Calculated properties

[r2SCAN ΔSCF] amorphous In-Ga oxide (In:Ga = 1:5), Ga atom (neighbours O at 1.80, 1.83, 1.86 and 2.05 Å; nearest metal In at 3.02 Å; 2.29 Å from the defect) at an O vacancy (charge +2; the missing O was bonded to 1 In and 2 Ga; nearest metals Ga at 1.7 Å, Ga at 2.3 Å, In at 2.5 Å, Ga at 3.0 Å and Ga at 3.2 Å) (remark: not checked against measurements; a learned potential made the glass; without the cell's charged background, about 0.2 eV higher per unit of positive charge): Ga 2p XPS binding energy shift vs. the mean over Ga atoms in the defect-free film = 0.06 eV
[DD-r2SCAN] rhombohedral lanthanum aluminum oxide, Sn_Al center, spin state with total moment 1 μB for defect charge 0 and 0 μB for defect charge -1 (remark: one charge is never the lowest (negative U)): mass-weighted lattice relaxation ΔQ between the 0 and -1 charge states = 3.10 amu^½ Å, maximum ionic displacement between the 0 and -1 charge states = 0.30 Å
[PBE0-D3(BJ)//ωB97X-D3(BJ)] the gas-phase protolysis Al(C2H5)2(OH) + H2O → Al(C2H5)(OH)2 + C2H6 (remark: the same calculation in ωB97M-V missed its lab check on activation energies): Δ‡H at 298 K (singlet PES, referenced to separated reactants) = -20.5 kJ mol⁻¹
[r2SCAN+rVV10] tetragonal (P42/nmc) HfO2 with Y on 6.25% of the cation sites and V on 6.25% of the cation sites, stress-free, one quasi-random Hf28Y2V2O64 cell (remark: the tetragonal cell is distorted, and is tetragonal only on average): average volume per cation = 33.37 Å³
[rev-vdW-DF2] (CH3)3CNH2 adsorbed on Ru(0001) precovered with 2.0 CH2CHCHCH2 per nm², 1.02 nm² cell: Bader charge on the adsorbate (net) = 0.05 e, adsorbate-induced work function change = -0.64 eV, wavenumber of the stiffest harmonic adsorbate mode = 3328 1/cm
[HISS] monoclinic zirconium oxide, C_i center, spin magnetic moments of 0 and 1 μB in charge states +4 and +3, respectively, metastable in charge state +4 (remark: one charge is never the lowest (negative U); the host also self-traps holes; such values missed their lab check): Eem^vert (h⁺ capture, initial q = +3) = 0.90 eV, vertical photoionization energy for hole emission from charge state +4 = 5.33 eV
[DFT-HSE06] cubic diamond (carbon), (Ge_C + V_C) complex, charge +1, spin 1/2, about C2h symmetry, nucleus: C with 4 C at 1.54 to 1.56 Å, 2.46 Å from the atom with the most spin, mean of 2 alike: ¹³C hyperfine A-tensor eigenvalue closest to zero = 7.24 MHz, intermediate-magnitude principal value of the ¹³C hyperfine tensor = 7.48 MHz, principal ¹³C hyperfine coupling constant of largest magnitude = 14.5 MHz, core-polarization correction to the ¹³C Fermi-contact hyperfine coupling = -2.37 MHz
[G0W0@ωB97X-D3(BJ)//ωB97X-D3(BJ)] gaseous Se(iPr)2, name: diisopropylselenium: binding energy of occupied level 7, counted from the highest, with levels of like energy grouped = 14.3 eV, binding energy of occupied level 8, counted from the highest, with levels of like energy grouped = 14.7 eV, binding energy of occupied level 9, counted from the highest, with levels of like energy grouped = 15.2 eV, binding energy of occupied level 10, counted from the highest, with levels of like energy grouped = 15.8 eV, binding energy of occupied level 11, counted from the highest, with levels of like energy grouped = 16.0 eV, binding energy of occupied level 12, counted from the highest, with levels of like energy grouped = 18.2 eV
[rev-vdW-DF2] reaction Rh(acac)(cod)* → Rh(cod)* + acac* on Rh(211) precovered with 7.9 NH per nm², 1.78 nm² cell, acac: acetylacetonate, cod: 1,5-cyclooctadiene (remark: this method missed its lab check on clean surfaces' barriers; any barrier to entering the layer is left out): apparent activation barrier, referenced to the gas-phase reactant = -0.36 eV
[DFT-r2SCAN] N-on-O substitutional defect near the amorphous Al2O3/amorphous In3GaZn2O8 heterointerface, within non-crystalline In3GaZn2O8, 0.1 Å from interface no. 1 (remark: one site in one model; shallow levels aren't counted; includes a wider rearrangement of the stack; a more oxidized form may be more stable; its depth differs with its charge): thermodynamically stable charge state with EF at the valence band maximum of amorphous In3GaZn2O8 = 5 e, charge state of lowest formation energy at the conduction band minimum of amorphous In3GaZn2O8 = -1 e
[r2SCAN+rVV10] mixed adlayer of H2S, SH and H on sphalerite-structure ZnS(110), formed by adsorbing one molecule per top-layer Zn and dissociating a third of the molecules, band of the torsion of SH2 bonded to Zn (one mode per cell) at the reacting site before the step S-H* + HfCl4 → S-HfCl3* + HCl, computational cell 1.2 nm² in area (remark: not checked against measurements): IR intensity per cell with the field normal to the surface = 3.6 km/mol
[DFT-HSE06] H interstitial at the SiO2/Si0.75Ge0.25(001) interface (Si0.75Ge0.25 strained to Si), site in a-SiO2 at 1.0 Å from interface no. 2, bound to 1 O in the +1 state and to 1 Si in the -1 state (remark: one site in one model; a metastable level; its rebonding leaves an atom further out short of a bond; this method missed its lab check): 0/-1 CTL referenced to the VBM of amorphous SiO2 = 4.98 eV, energy from the 0/-1 transition level up to the amorphous SiO2 CBM = 2.49 eV